Compound, Case, Theory, Remark, Result
dissociation of adsorbed CH3CH2CH3 into adsorbed CH3CHCH3 and H on Ni/Si-terminated NiSi(010) (b < a < c setting), -, optB88-vdW//rev-vdW-DF2, the same calculation in rev-vdW-DF2 missed its lab check, activation barrier from the adsorbed reactant 1.30 eV; energy of the transition state relative to the gas-phase reactant 0.91 eV
reaction Rh(cod)(Cp)* → Rh(cod)* + (Cp)* on Rh(211) precovered with 7.9 O per nm², "1.78 nm² cell, cod: 1,5-cyclooctadiene", optB88-vdW//rev-vdW-DF2, "the same calculation in rev-vdW-DF2 missed its lab check on clean surfaces' barriers; the surface itself rearranges; the layer rearranges into a higher form than its reference, and a lower one may exist; an adsorbate's ring lies on the surface, and has nearly left its metal; the top lies below the separated reactants or products", activation barrier from the adsorbed reactant -0.05 eV
NH3* → NH2* + H* on Ru(0001) precovered with 1.3 hfac nm⁻², "1.59 nm² cell, hfac: hexafluoroacetylacetonate", optB88-vdW//rev-vdW-DF2, the same calculation in rev-vdW-DF2 missed its lab check on clean surfaces' barriers, activation barrier from the adsorbed reactant 1.58 eV; reverse activation barrier from the separately adsorbed products 1.29 eV
reaction Ir(MeCp)(cod)* → Ir(cyclo[CCH2CH2CHCHCH2CH2CH])(MeCp)* + H* on Ir(100), "cod: 1,5-cyclooctadiene", optB88-vdW//rev-vdW-DF2, the same calculation in rev-vdW-DF2 missed its lab check, activation barrier from the adsorbed reactant 0.67 eV; energy of the transition state relative to the gas-phase reactant -1.05 eV
Mo(PF3)6(a) → Mo(PF3)5(a) + PF3(a) on nitrogen-precovered molybdenum (110) at 4.6 N nm⁻², in-plane cell area 1.75 nm², rev-vdW-DF2, "this method missed its lab check on clean surfaces' barriers; the layer rearranges into a higher form than its reference, and a lower one may exist; the search may have missed a lower arrangement of the layer; only an estimate, as no saddle converged", activation barrier from the adsorbed reactant 2.11 eV; energy of the transition state relative to the gas-phase reactant 1.56 eV
SiCl2F(a) → SiCl2(a) + F(a) on CoSi2(110)-Co/Si, -, rev-vdW-DF2, this method missed its lab check, activation barrier from the adsorbed reactant 0.47 eV
elementary step CH3CHCH2* → CH2CHCH2* + H* on the Al/Cu-terminated θ-CuAl2(101) surface, -, rev-vdW-DF2, this method missed its lab check, activation barrier from the adsorbed reactant 0.70 eV; energy of the transition state relative to the gas-phase reactant 0.28 eV
CH2NC(a) → CHNC(a) + H(a) on RuAl(110)-Al/Ru, -, optB88-vdW//rev-vdW-DF2, "the same calculation in rev-vdW-DF2 missed its lab check; the barrier may be far too high, as the path may not begin at the reactant's lowest pose", activation barrier from the adsorbed reactant 0.59 eV
Si3H8* dissociation into SiH3SiHSiH3* and H* on Si-terminated Mo3Si(110) with 17.0 preadsorbed O atoms per nm², in-plane cell area 1.35 nm², RPBE//rev-vdW-DF2, "the surface itself rearranges; the layer rearranges into a lower form than its reference; an adsorbed state may be short-lived; it may split as it lands; the layer has a lower arrangement that the search missed; the saddle has no imaginary mode on a rigid slab; counts from the reactant's rearranged layer; the top may be too high, as its layer is in a higher form than the reactant's; the search may have missed a lower arrangement of the layer; may include a further rebuilding of the surface; the reactant is unbound in this method, so this means little", activation barrier from the adsorbed reactant 1.88 eV
surface decomposition of CH2CCH2* to CH2CCH* + H* on the Al termination of NiAl(100), -, r2SCAN+rVV10//rev-vdW-DF2, the same calculation in rev-vdW-DF2 missed its lab check, activation barrier from the adsorbed reactant 1.10 eV; energy of the transition state relative to the gas-phase reactant -1.96 eV
surface decomposition of AlH2* to AlH* + H* on the Al termination of Ni2Al3(10-11), -, r2SCAN+rVV10//rev-vdW-DF2, the same calculation in rev-vdW-DF2 missed its lab check, activation barrier from the adsorbed reactant 0.28 eV